Calculated properties

We ran r²SCAN on a (1 1 3) slab of alpha-Zr$_5$Si$_4$ and found that its surface energy is 2.04 J/m².